Simulation summary

When the reaction SiHI3* → SiHI2* + I* on Mo(321) is calculated with rev-vdW-DF2 (remark: this method missed its lab check; it probably has a faster way to split; no saddle, as the path falls straight to the products; a reactant or product has no intact minimum; further bonds break past the saddle), the energy of the highest point on the proposed path relative to the gas-phase reactant is -5.19 eV.
We ran optB88-vdW//rev-vdW-DF2 on the reaction O2* → 2 O* on Ru(0001) precovered with 2.9 tmm per nm² (1.02 nm² cell, tmm: trimethylenemethane) (remark: the same calculation in rev-vdW-DF2 missed its lab check on clean surfaces' barriers; any barrier to entering the layer is left out; no saddle, as the path falls straight to the products; the top lies below the separated reactants or products) and found that its energy of the highest point on the proposed path relative to the gas-phase reactant is -2.37 eV.
When the reaction Al(CH3)3* → Al(CH3)2* + CH3* on Al/Ni-terminated NiAl(110) precovered with 8.5 CO per nm² (0.94 nm² cell) is calculated with optB88-vdW//rev-vdW-DF2 (remark: the same calculation in rev-vdW-DF2 missed its lab check on clean surfaces' barriers; the barrier may be far too high, as the top wasn't joined to the reactant; any barrier to entering the layer is left out; no saddle, as the path falls straight to the products), the energy of the highest point on the proposed path relative to the gas-phase reactant is -0.30 eV.